Calculated properties

Crystal, Space group, Case, Theory, Remark, Result
TaNbN2, P-6m2, "neutral Ta-on-Nb antisite, 36-atom cell", DFT (PBEsol), -, density of states within about 0.4 eV of the Fermi level 0.188 states/eV per atom
Na2VBiO6, R3, -, DFT (PBEsol), doubtful, hole mass (harmonic mean over directions) 2.053 m_e
ordered W0.25Mo0.75N, P-6m2, "point defect N(i)^×, 32 atoms per supercell", PW91, -, density of states within about 0.4 eV of the Fermi level 0.377 states/eV per atom
Sn3Ge2Pb(010), Imm2, film thickness 6.7 Å, PET-OMAD-S (machine-learned potential), -, surface energy 0.7 J/m2
ordered Ge0.25Si0.75, R3m, -, DFT (PBE), -, lattice constant a 3.920 Å; lattice constant c 19.19 Å
ordered W0.5Mo0.5Si2, Imma, -, DFT-LDA, -, density of states within about 0.4 eV of the Fermi level 0.121 states/eV per atom
MnFe3Co2Ni10, P4mm, intermediate pair, DFT-LDA, doubtful: it includes the strain energy of another functional's geometry, interaction energy of the pair (negative for attraction) -0.076 eV
BaPtSi3, I4mm, "point defect Sr(Ba), 1 of 5 replaced", r2SCAN+SOC, doubtful: it includes the strain energy of another functional's geometry, substitution energy -0.2 eV
B3N2P, P3m1, -, DFT-LDA, -, density of states within about 0.4 eV of the Fermi level 0.031 states/eV per atom
Bi2SSeTe, R3m, "2D sheet, 2L", RPBE+D3, doubtful, ionization potential 5.9 eV
ordered Ga0.8Al0.2As, I-4, -, DFT (PBEsol), -, lattice constant a 8.996 Å; lattice constant c 5.689 Å
GeIn2Te4, R-3m, "2D sheet, 1L", DFT-LDA, doubtful: it includes the strain energy of another functional's geometry, formation energy -0.2 eV/atom
CsTaTe3(10-10), P63/mmc, film thickness 6.9 Å, DFT (PBEsol), -, density of states within about 0.2 eV of the Fermi level 0.374 states/eV per atom
CuGaS2(11-20), P3m1, film thickness 7.6 Å, DFT (PBE), -, electron affinity 4.3 eV
SnSSe, C2/m, "2D sheet, 1L", PBE0@PBE, -, ionization potential 7.0 eV
CaAl2Si2, -, "(11-20)-oriented slab, ~8 Å thick, outermost Ca replaced by Y", optB88-vdW, -, work function 4.1 eV
ordered Ge0.5Si2.5N4, I-4, "point defect C(N) (next to 1 Ge and 2 Si), 1 of 16 replaced", DFT-LDA, doubtful: it includes the strain energy of another functional's geometry, substitution energy 3.6 eV
LiCl, R-3m, "Cd substituting for Li, under +1% of biaxial strain in the (111) plane, 1 in 16", DFT (PBEsol), -, net spin moment of the cell 1 μB; largest spin moment on one atom 0.261 μB
La3Te2S, I4/mmm, -, PET-OMAD-S (machine-learned potential), -, shear modulus (Hill average) 15.65 GPa; Young's modulus (Hill average) 43.26 GPa; elastic constant C11 81.15 GPa; elastic constant C12 80.44 GPa; elastic constant C13 22.84 GPa; elastic constant C33 137.3 GPa
ZrCuSiAs, P4/nmm, -, DFT (PBEsol), -, density of states within about 0.4 eV of the Fermi level 0.212 states/eV per atom
ZrTiTaN3, P3m1, -, DFT-LDA, -, density of states within about 0.4 eV of the Fermi level 0.384 states/eV per atom
HgCd2SeTe2(100), I-4m2, film thickness 9.2 Å, DFT (PBE), -, calculated smallest direct gap 0.872 eV
InGa2P2As, Cm, -, DFT (PBEsol), -, longitudinal speed of sound in a polycrystal 5.184 km/s; transverse speed of sound in a polycrystal 2.953 km/s; elastic Debye temperature 345.7 K
Ti2OS2(11-20), P-6m2, film thickness 8.4 Å, DFT (PBEsol), -, mean distance to the nearest neighbour 2.156 Å; distance between the film's outermost nuclei 7.049 Å; shortest distance between two atoms 1.793 Å